First-principles data

Mg6CrS8 (space group Fm-3m, cubic) / HISS / largest local spin magnetic moment μ_spin 3.064 μ_B
Sr2ZrMnO6 (space group Fm-3m, cubic) / DD-RSH-CAM (remark: not the ground state) / largest local spin magnetic moment μ_spin 3.148 μ_B
(001)-oriented potassium manganese trichloride surface (space group P21/m, monoclinic), film 8.0 angstroms in thickness / GGA-PBEsol (remark: not the ground state) / largest local spin magnetic moment μ_spin 4.271 μ_B
Zn3Mo2O9 (space group P21/m, monoclinic), Re-on-Zn substitution (site 3 of 3), 1 in every 6 substituted / HSE (remark: doubtful: two programs disagree under PBEsol) / largest local spin magnetic moment μ_spin 0.609 μ_B